bare, unpassivated (111) Cu2O, surface Cu atom (bonded to 2 O, and to Cl of the adsorbate; level with the adsorbate-free surface's top heavy atom) beside reacted Si2Cl6 (split into Cl4Si2 (on Cu and O) and 2 × Cl (on Cu)), adsorption density 0.81 nm⁻²
functional: PBEsol ΔSCF on r²SCAN+rVV10 geometries
remark: its lab check passed, but had no case like this; another termination may be more stable; the surface is metastable, as it has a lower form; other products may be lower; less sure, as electrons probably drifted into a level that the hole pulls down; less sure for a transition metal in a compound
Cu 2p3/2 CLS relative to the substrate component: -0.23 eV